Compound & Case & Functional & Result \\
\hline
first transition state in the aqueous cleavage of the Si-H bond of Si(SiH3)2(OH)-H (a cluster model of silicon) by OH⁻ with N(CH3)4⁺ & 3 further explicit waters, etchant at 1 mol/L, its parts already together, associative path; at this point: Si-O forms and H transfer & ωB97M-V/SMD//B3LYP-D4 & Wiberg bond index (WBI) for the Si-H bond to the departing group 0.92; intrinsic atomic orbital partial charge on the central silicon atom 0.68 e; IAO charge on the leaving H -0.15 e; WBI(Si–O, forming) 0.12 \\
second transition state in the aqueous oxidation of the Si-H bond of SiH2(OH)-H by H2O2 & 3 further explicit waters, etchant at 1 mol/L, multistep oxidation; at this point: H-O forms, Si-H breaks, O-O breaks and H transfer & ωB97M-V/SMD//B3LYP-D4 & Wiberg bond index (WBI) for the Si-H bond to the departing group 0.67; intrinsic atomic orbital partial charge on the central silicon atom 1.08 e; IAO charge on the leaving H -0.21 e \\
the intermediate in the aqueous oxidation of the Si-H bond of Si(GeH3)(SiH3)2-H (a cluster model of SiGe) by H2O2 & 3 further explicit waters, etchant at 1 mol/L, multistep oxidation; at this point: adduct & ωB97M-V/SMD//B3LYP-D4 & Wiberg bond index (WBI) for the Si-H bond to the departing group 0.90; intrinsic atomic orbital partial charge on the central silicon atom 0.34 e; IAO charge on the leaving H -0.15 e; Si-O WBO (newly formed bond) 0.33 \\
the first intermediate in the aqueous cleavage of the Si-H bond of SiH2(NH2)-H (a cluster model of hydrogen-rich nitride or polysilazane) by OH⁻ & 3 further explicit waters, etchant at 1 mol/L, associative path; at this point: adduct & ωB97M-V/SMD//B3LYP-D4 & Wiberg bond index (WBI) for the Si-H bond to the departing group 0.78; intrinsic atomic orbital partial charge on the central silicon atom 0.98 e; IAO charge on the leaving H -0.31 e; Si-O WBO (newly formed bond) 0.39 \\
intermediate in the aqueous cleavage of the Si-H bond of SiH(OH)2-H by HF2⁻ & 3 further explicit waters, etchant at 1 mol/L, associative path; at this point: adduct & ωB97M-V/SMD//B3LYP-D4 & Wiberg bond index (WBI) for the Si-H bond to the departing group 0.86; intrinsic atomic orbital partial charge on the central silicon atom 1.39 e; IAO charge on the leaving H -0.23 e; Si-F WBO (newly formed bond) 0.43 \\
first transition state in the aqueous oxidation of the Si-H bond of Si(SiH3)2(OH)-H (a cluster model of silicon) by H2SO5 & 3 further explicit waters, etchant at 1 mol/L, its parts already together, multistep oxidation; at this point: Si-O forms and 2 H transfers & ωB97M-V/SMD//B3LYP-D4 & Wiberg bond index (WBI) for the Si-H bond to the departing group 0.95; intrinsic atomic orbital partial charge on the central silicon atom 0.64 e; IAO charge on the leaving H -0.12 e \\
transition state in the aqueous oxidation of the Si-H bond of SiH2(CH3)-H (a cluster model of hydrogen-rich SiC or SiCO) by H2O2 & 3 further explicit waters, etchant at 1 mol/L, one-step oxidation; at this point: Si-O forms, H-O forms, Si-H breaks and O-O breaks & ωB97M-V/SMD//B3LYP-D4 & Wiberg bond index (WBI) for the Si-H bond to the departing group 0.70; intrinsic atomic orbital partial charge on the central silicon atom 0.94 e; IAO charge on the leaving H -0.15 e; WBI(Si–O, forming) 0.39 \\
the second transition state in the aqueous cleavage of the Si-H bond of Si(SiH3)2F-H (a cluster model of silicon) by water (helped by NH3) & 3 further explicit waters, etchant at 1 mol/L, associative path; at this point: Si-H breaks and H transfer & ωB97M-V/SMD//B3LYP-D4 & Wiberg bond index (WBI) for the Si-H bond to the departing group 0.24; intrinsic atomic orbital partial charge on the central silicon atom 1.03 e; IAO charge on the leaving H -0.28 e \\
first transition state in the aqueous cleavage of the Si-H bond of SiH-H on an edge of a ten-atom cage cut from silicon and capped with H, as on a (100) face (a cluster model of silicon) by NH2O⁻ & 3 further explicit waters, etchant at 1 mol/L, associative path; at this point: Si-O forms & ωB97M-V/SMD//B3LYP-D4 & Wiberg bond index (WBI) for the Si-H bond to the departing group 0.93; intrinsic atomic orbital partial charge on the central silicon atom 0.30 e; IAO charge on the leaving H -0.12 e; WBI(Si–O, forming) 0.14 \\